Computed values

RPBE at r2SCAN's lattice gives H at an interstitial site next to In at the Hf position in monoclinic HfO2 (#14) (charge state 0, C1 symmetry) a bond length H-O (at the defect) of 0.980 Å and a distance H···O (to the nearest acceptor that the defect's H faces) of 1.989 Å.